Q: What does r2SCAN+rVV10 give for C14H14N4O4Zn (Cc, no. 9)?
A: The first-neighbor distance r(N–H) is 1.03 Å, the first-neighbor distance r(C–H) is 1.08 Å, the first-neighbor distance r(C–O) is 1.23 Å, the first-neighbor distance r(C–N) is 1.34 Å and the first-neighbor distance r(Zn–O) is 1.96 Å.

Q: What does r2SCAN meta-GGA give for Ba2Mg5Ga3 (Ibam)?
A: The first-neighbor distance r(Mg–Ga) is 2.75 Å and the first-neighbor distance r(Ba–Mg) is 3.54 Å.

Q: What does r2SCAN meta-GGA give for KAgB2Cl8 (R-3, no. 148)?
A: The first-neighbor distance r(B–Cl) is 1.85 Å, the first-neighbor distance r(Ag–Cl) is 2.79 Å and the first-neighbor distance r(K–Cl) is 3.45 Å.

Task: estimate the r2SCAN meta-GGA result for Ca2La3Mg3 (Immm, no. 71).
Answer: first-neighbor distance r(Ca–Mg) 3.40 Å and first-neighbor distance r(La–Mg) 3.43 Å

Q: What does r2SCAN meta-GGA give for Sc6FeAg2 (Amm2, no. 38)?
A: The first-neighbor distance r(Sc–Fe) is 2.62 Å and the first-neighbor distance r(Sc–Ag) is 2.88 Å.

Q: What does r2SCAN+rVV10 give for K4As2Se5 (P2_1/c, no. 14)?
A: The first-neighbor distance r(As–Se) is 2.33 Å and the first-neighbor distance r(K–Se) is 3.21 Å.

Q: What does r2SCAN+rVV10 give for AgBiSnSe3 (P2_1/m, no. 11)?
A: The first-neighbor distance r(Ag–Se) is 2.64 Å, the first-neighbor distance r(Bi–Se) is 2.82 Å and the first-neighbor distance r(Sn–Se) is 2.94 Å.

Task: estimate the r2SCAN+rVV10 result for CsGe2SbCl8 (P-1).
Answer: first-neighbor distance r(Ge–Cl) 2.25 Å, first-neighbor distance r(Sb–Cl) 2.62 Å and first-neighbor distance r(Cs–Cl) 3.53 Å

Q: What does r2SCAN meta-GGA give for SrSc4S6 (Cmcm, no. 63)?
A: The first-neighbor distance r(Sc–S) is 2.51 Å and the first-neighbor distance r(Sr–S) is 2.90 Å.

Task: estimate the r2SCAN+U+rVV10 result for Ni5CoBr12 (C2/m, no. 12).
Answer: first-neighbor distance r(Ni–Br) 2.55 Å and first-neighbor distance r(Co–Br) 2.59 Å

Q: What does r2SCAN meta-GGA give for tetragonal BaPbO3 (I4/mcm, no. 140)?
A: The first-neighbor distance r(Pb–O) is 2.17 Å and the first-neighbor distance r(Ba–O) is 2.77 Å.

Task: estimate the r2SCAN meta-GGA result for Ca2AgSi3 (Fddd).
Answer: Si–Si nearest-neighbor distance 2.33 Å, first-neighbor distance r(Ag–Si) 2.45 Å, first-neighbor distance r(Ca–Si) 3.16 Å and first-neighbor distance r(Ca–Ag) 3.22 Å